Calculated properties

At the WC level, PdPt2Sb2 [R-3m] shows a density of states within about 0.2 eV of the Fermi level of 0.371 states/eV per atom.
At the HSE12s level, In7Zn2 [P-31m] (remark: doubtful) shows a density of states within about 0.2 eV of the Fermi level of 0.314 states/eV per atom.
At the r2SCAN meta-GGA level, Mo3IrAgAl3 [P3m1] (remark: doubtful: the average over energy may be far from the value at the Fermi level itself, and can even change the other way) shows a density of states within about 0.2 eV of the Fermi level of 0.471 states/eV per atom.
According to DFT (PBEsol), hexagonal ZrO has a density of states within about 0.2 eV of the Fermi level of 0.052 states/eV per atom.
According to SCAN, Heusler ZrPd2Al [Fm-3m] has a density of states within about 0.2 eV of the Fermi level of 0.624 states/eV per atom and a mean Fermi velocity of 4.464 10⁵ m/s.
At the MS2 level, BaRhAl4Si2 [P4/mmm] shows a density of states within about 0.2 eV of the Fermi level of 0.231 states/eV per atom.
At the HSE06 hybrid DFT level, TiNb2Cr [P4/mmm] shows a density of states within about 0.2 eV of the Fermi level of 0.883 states/eV per atom and a mean Fermi velocity of 4.486 10⁵ m/s.
According to HSE06 hybrid DFT, Hf2TaNbGe2 [Immm] (applied [001]–[010] shear of +4.5%) has a density of states within about 0.2 eV of the Fermi level of 0.334 states/eV per atom, an energy relative to the unstrained cell of 10.12 meV/atom and a shear stress of 3.953 GPa.
According to r2SCAN meta-GGA, TiCuZnCd [Pmmm] has a density of states within about 0.2 eV of the Fermi level of 0.693 states/eV per atom.
According to HSE12, RuIr3 [Pm-3m] has a density of states within about 0.2 eV of the Fermi level of 0.554 states/eV per atom and a mean Fermi velocity of 8.418 10⁵ m/s.
At the r2SCAN meta-GGA level, V3ZnCu [I4mm] shows a density of states within about 0.2 eV of the Fermi level of 0.627 states/eV per atom, a Drude plasma energy (mean over directions) of 3.483 eV, a Drude plasma energy (in the basal plane) of 3.822 eV, a Drude plasma energy (along c) of 2.681 eV, a resistivity times mean free path, ρλ (mean over directions) of 13.37 10⁻¹⁶ Ω m² and a resistivity times mean free path, ρλ (in the basal plane) of 11.25 10⁻¹⁶ Ω m².
At the HSE06 hybrid DFT level, MoCo2 [Cmcm] shows a density of states within about 0.2 eV of the Fermi level of 0.593 states/eV per atom.
According to DFT (PBEsol), LiCaZnF6 [P312] (remark: doubtful: a missing or small moment may come from starting with too little spin, or none) has a density of states within about 0.2 eV of the Fermi level of 1.054 states/eV per atom.
According to r2SCAN+D4, Sr2Ag [I4/mmm] (fixed Ba2Ag cell) (remark: doubtful) has a density of states within about 0.2 eV of the Fermi level of 0.990 states/eV per atom.
According to rev-vdW-DF2, Li3Ag [Cmmm] has a density of states within about 0.2 eV of the Fermi level of 0.401 states/eV per atom and a mean Fermi velocity of 7.272 10⁵ m/s.
At the HSE06 hybrid DFT level, SrPt3Si2 [P6/mmm] (remark: doubtful) shows a density of states within about 0.2 eV of the Fermi level of 0.497 states/eV per atom.
According to DFT (PBEsol), BaCuIn5 [P4/mmm] has a density of states within about 0.2 eV of the Fermi level of 0.487 states/eV per atom.
At the r2SCAN+rVV10 level, NbReSeTe3 [P3m1] (remark: doubtful: two programs disagree under rVV10) shows a density of states within about 0.2 eV of the Fermi level of 0.537 states/eV per atom and a largest spin moment on one atom of 0.694 μB.
According to BEEF-vdW, NbZnI4 [C2/m] has a density of states within about 0.2 eV of the Fermi level of 0.770 states/eV per atom.
At the r2SCAN meta-GGA level, Ta2CrIr [P4/mmm] shows a density of states within about 0.2 eV of the Fermi level of 0.656 states/eV per atom and a mean Fermi velocity of 3.944 10⁵ m/s.
According to OFR2, BiIn2SbTe6 [Cm] (+6.75% shear strain between [100] and [010]) (remark: doubtful: the k-mesh, or the interpolation on it, may be too coarse) has a density of states within about 0.2 eV of the Fermi level of 0.087 states/eV per atom.
According to OFR2, AgSb2 [P-3m1] has a density of states within about 0.2 eV of the Fermi level of 0.427 states/eV per atom.
According to DFT (PBEsol), CuPdP [P4/nmm] has a density of states within about 0.2 eV of the Fermi level of 0.537 states/eV per atom, a Drude plasma energy (mean over directions) of 5.627 eV, a Drude plasma energy (in the basal plane) of 5.894 eV, a Drude plasma energy (along c) of 5.049 eV, a resistivity times mean free path, ρλ (mean over directions) of 9.151 10⁻¹⁶ Ω m² and a resistivity times mean free path, ρλ (in the basal plane) of 8.334 10⁻¹⁶ Ω m².
At the AM05 level, AuCd [P4/mmm] shows a density of states within about 0.2 eV of the Fermi level of 0.247 states/eV per atom, a mean Fermi velocity of 15.25 10⁵ m/s, a Drude plasma energy (mean over directions) of 9.055 eV, a Drude plasma energy (in the basal plane) of 9.052 eV, a Drude plasma energy (along c) of 9.061 eV and a resistivity times mean free path, ρλ (mean over directions) of 9.115 10⁻¹⁶ Ω m².